First-principles data

Q: What does PBE0-D3(BJ)/SMD//B3LYP-D4 give for Si(OSiH3)(OH)2–OSiH3 + H2O (aqueous Si–O cleavage, SiO2 cluster model) (alternative associative route rather than the lowest found, in neat water with 6 additional explicit waters) (remark: this method missed its lab check)?
A: The Gibbs energy barrier at 25 °C (largest rise from the reactants or any minimum reached first) is 73.3 kJ/mol.

Q: What does LC-ωPBE-D3(BJ)/SMD//B3LYP-D4 give for the aqueous oxidation of the Si-Si bond of SiF2-Si on an edge of a ten-atom cage cut from silicon and capped with H, as on a (100) face (a cluster model of silicon) by H2O2 with HCl (3 further explicit waters, etchant at 1 mol/L, its parts already together, an alternative to the lowest path found, one-step oxidation) (remark: this method missed its lab check)?
A: The Gibbs energy barrier at 25 °C (largest rise from the reactants or any minimum reached first) is 93.5 kJ/mol.

Task: estimate the PBE0-D3(BJ)/SMD//B3LYP-D4 result for Si–Si bond oxidation in SiF3-SiH3 (Si cluster model) by aqueous ClO⁻ (3 further explicit waters, etchant at 1 mol/L, a second alternative to the lowest path found, multistep oxidation) (remark: this method missed its lab check; rough, as a constrained structure stands in for a saddle; only the oxidant's O transfer was searched, and its Cl transfer may be much faster).
Answer: Gibbs energy barrier at 25 °C (largest rise from the reactants or any minimum reached first) 65.0 kJ/mol

Q: What does LC-ωPBE-D3(BJ)/SMD//B3LYP-D4 give for the reaction of H3O⁺(aq) with the AlN model cluster AlCl2(H2O)-NHAl(OH)2(H2O) that hydrolyzes the Al–N bond (3 additional explicit water molecules, 1 M etchant, hydrolysis) (remark: this method missed its lab check; the metal has fewer neighbors than in many solids, so may react far more easily than its film; the metal may hold too few waters; ωB97M-V's barriers on metals are below measured ones; forms with a further bridge, which can be much lower, were left out)?
A: The Gibbs energy barrier at 25 °C (largest rise from the reactants or any minimum reached first) is 48.8 kJ/mol and the log10 of the Eyring rate per bond in s⁻¹ (25 °C, 1 mol/L of etchant) is 4.2.

Q: What does r2SCAN-D4/SMD//B3LYP-D4 give for the O-O-bond-conserving cleavage of the Si-N bond of Si(NH2)(OH)2-NH2 by anionic HO2⁻ in water (cluster model of silicon nitride) (3 additional H2O treated explicitly, etchant at 1 mol dm⁻³, associative route as a second alternative to the lowest found) (remark: this method missed its lab check; ωB97M-V's Si-N barriers are far below those from measured etch rates)?
A: The Gibbs energy barrier at 25 °C (largest rise from the reactants or any minimum reached first) is 36.7 kJ/mol.

Task: estimate the ωB97M-V/SMD//B3LYP-D4 result for the aqueous cleavage of the Si-O bond of Si(OH)3-OSi(OH)2F (a cluster model of SiO2) by H3PO4 (3 further explicit waters, etchant at 1 mol/L, an alternative to the lowest path found, associative path) (remark: this method missed its lab check).
Answer: Gibbs energy barrier at 25 °C (largest rise from the reactants or any minimum reached first) 82.7 kJ/mol

Q: What does ωB97M-V/SMD//B3LYP-D4 give for the reaction in which HF2⁻ cleaves the Zr–N bond of ZrF3-NHZr(OH)3, a model fragment of an oxidised zirconium nitride surface, in an aqueous medium (3 added explicit waters, c(etchant) = 1 mol/L, via initial addition of the new group to the metal) (remark: this method missed its lab check; the metal has fewer neighbors than in many solids, so may react far more easily than its film; the metal may hold too few waters; ωB97M-V's barriers on metals are below measured ones; forms with a further bridge, which can be much lower, were left out)?
A: The Gibbs energy barrier at 25 °C (largest rise from the reactants or any minimum reached first) is 60.7 kJ/mol and the log10 of the Eyring rate per bond in s⁻¹ (25 °C, 1 mol/L of etchant) is 2.2.

Q: What does PBE0-D3(BJ)/SMD//B3LYP-D4 give for the aqueous cleavage of the Si-O bond of Si-OH at a bridgehead of the cage Si(OSiH2O)3SiH (a cluster model of SiO2) by H3PO4 (plus 3 explicit H2O, etchant conc. 1 M, proceeding associatively) (remark: this method missed its lab check)?
A: The Gibbs energy barrier at 25 °C (largest rise from the reactants or any minimum reached first) is 64.4 kJ/mol and the log10 of the Eyring rate per bond in s⁻¹ (25 °C, 1 mol/L of etchant) is 1.5.

Q: What does ωB97M-V/C-PCM//B3LYP-D4 give for the Si–N bond-breaking reaction in the etching of SiCN by aqueous OH⁻ with N(CH3)4⁺, modeled by the Si(CH3)(NH2)2-NHSiH3 cluster (1 M pre-complexed etchant, +3 explicit H2O, associative route, alternative to the lowest route found) (remark: this method missed its lab check; ωB97M-V's Si-N barriers are far below those from measured etch rates)?
A: The Gibbs energy barrier at 25 °C (largest rise from the reactants or any minimum reached first) is 104.3 kJ/mol.

Q: What does r2SCAN-D4/SMD//B3LYP-D4 give for the aqueous cleavage of the Hf-O bond of Hf(OH)3-OZr(OH)3 (a cluster model of doped or mixed HfO2) by HF with H3O⁺ (3 further explicit waters, etchant at 1 mol/L, its parts already together, a second alternative to the lowest path found, a path on which the metal first binds the new group) (remark: this method missed its lab check; the metal has fewer neighbors than in many solids, so may react far more easily than its film; the metal may hold too few waters; ωB97M-V's barriers on metals are below measured ones; forms with a further bridge, which can be much lower, were left out)?
A: The Gibbs energy barrier at 25 °C (largest rise from the reactants or any minimum reached first) is 55.9 kJ/mol.